Calculated properties

According to HSEsol, Y2LuScO6 in R3 (R3 order with 54% unlike pairs) (remark: doubtful: it includes the strain energy of another functional's geometry) has a total energy minus that of the R3 configuration in which 100% of pairs are unlike of 6.776 meV per atom.